Calculated properties

At the DFT-PBEsol level, In8Ga2PNAs8 [No. 5] shows an alloy formation enthalpy from the Imm2 parent compounds In4GaPAs4 and In4GaNAs4 of -9.166 meV/atom.